{"formula": "Sc3CoGa3Ge2", "sg": "P-62m", "case": "-1.5% uniaxial strain along [1-100]", "xc": "AM05", "theoretical electronic band gap [eV]": 0.00}
{"formula": "MnAg3", "sg": "I4/mmm, tetragonal", "xc": "MACE-MPA-0 (machine-learned potential)", "remark": "not the ground state", "elastic stiffness c44 [GPa]": 49.65, "Poisson's ratio from the Hill-averaged bulk and shear moduli": 0.346, "vL (polycrystal) [km s⁻¹]": 3.768, "transverse acoustic velocity vT in polycrystalline form [km s⁻¹]": 1.829, "Debye temperature from elastic wave velocities [K]": 236.2}